HSE06 hybrid DFT gives trigonal Fr3HF2 (P-3m1) a CBM effective mass of 0.38 m₀. HSE06 hybrid DFT predicts that a (0001)-oriented surface of hexagonal LaH3O3 (P63/m) (7.6 Å film) has a surface energy σ of 0.52 J/m^2. r2SCAN+D3(BJ)-ATM gives Cl on the S site (Cl_S) (site 1 of 3) in a sheet of Zr2S3Se (1 in 18) (remark: doubtful) a work function of 5.07 eV. r2SCAN+rVV10 gives tetragonal NaAg2Cl3 (I4/mmm) a V/N of 21.0 A^3/atom. r2SCAN+D3(BJ)-ATM predicts that Sb substituting for S in β-HgS (F-43m) (1 in 16) has a substitutional energy of 1.63 eV. GGA-PBEsol predicts that a (001)-oriented film of Mn3P (about 9 Å thick, with Fe for the outermost Mn) (remark: doubtful) has a magnetic moment per atom of 0.89 μ_B/atom. HSE06 hybrid DFT predicts that the (110) surface of CoNiSi (Pnma) (4.4 Å film) has a calculated bandgap of 0.00 eV. DD-r2SCANH predicts that tetragonal K2SBr5Cl (I4mm) has a calculated bandgap of 2.95 eV. r2SCAN meta-GGA gives tetragonal ScMnPd6 (P4/mmm) a unit-cell edge length a of 3.941 Å and a c-axis lattice parameter of 7.909 Å. Measurements on Cu3Ge (ε1 (orthorhombic), Pmmn) find a work function of 4.47 eV (film, epitaxial on c-plane sapphire, twinned, average over surface, KPFM). HISS predicts that a (111)-oriented surface of cubic tricopper germanide (Pm-3m) (14.8 Å film) has a work function of 4.83 eV. HISS gives orthorhombic CaIn2SnBi2 (Pmc21) a calculated bandgap of 0.00 eV. r2SCAN meta-GGA predicts that a (11-20)-oriented surface of hexagonal Au2Sb (P63/mmc) (4.2 Å film) (remark: doubtful) has a work function of 4.79 eV. r2SCAN meta-GGA gives trigonal Au2Cu2Sn3Bi (P3m1) an average DOS within approximately ±0.4 eV of the Fermi level of 0.402 states/eV per atom. GGA-PBEsol gives a (010)-oriented surface of orthorhombic HfTiN2 (Pmmn) (4.4 Å film) a work function of 2.84 eV. PET-OMat-S (machine-learned potential) gives a neutral Si vacancy defect (Vac_Si) in tetragonal triiron silicide (P4/mmm) (32-atom cell, Fe-rich) a ΔE_f of 2.12 eV. r2SCAN meta-GGA gives In on the Pd site (In_Pd) in tetragonal TiPd2 (I4/mmm) (1 in 18) an average DOS within approximately ±0.4 eV of the Fermi level of 0.529 states/eV per atom. HSEsol predicts that a (100)-oriented film of HfPd2Au6 (about 12 Å thick (on the ordered crystal's own axes), with Hg for the outermost Au) has a work function of 4.33 eV. HSE06 hybrid DFT predicts that neutral interstitial Hf (Hf_i) in tetragonal La2HfRh4Ge3 (P-4m2) (30-atom cell) has an average DOS within approximately ±0.4 eV of the Fermi level of 0.411 states/eV per atom. DFT-LDA gives triclinic Re4Al11 (P-1) an average DOS within approximately ±0.4 eV of the Fermi level of 0.220 states/eV per atom. r2SCANh predicts that Mg2Si2P3As (C2) has a calculated max. energy gap near E_F of 2.030 eV and a calculated energy gap between occupied and unoccupied states of 2.030 eV. optPBE-vdW predicts that a neutral Si vacancy defect (Vac_Si) (6-fold site) in hexagonal HfIr6Si4 (P-6m2) (33-atom cell) has an average DOS within approximately ±0.4 eV of the Fermi level of 0.391 states/eV per atom. MS-B86bl predicts that Te on the P site (Te_P) (site 5 of 5) in rhombohedral InGa2B2P5 (R3m) (1 in 15) (remark: doubtful: it includes the strain energy of another functional's geometry) has a substitutional energy of 2.02 eV. HSE06+D3(BJ) gives a neutral Sc vacancy defect (Vac_Sc) (site 3 of 3) in triclinic ScSbSeTe2 (P1) (30-atom cell) a calculated energy gap between occupied and unoccupied states of 0.000 eV. HSE06 hybrid DFT gives a neutral W vacancy defect (Vac_W) in tetragonal Nb2WCo9 (P4/mmm) (48-atom cell, from the pure elements) (remark: doubtful: it includes the strain energy of another functional's geometry) a ΔE_f of 2.80 eV.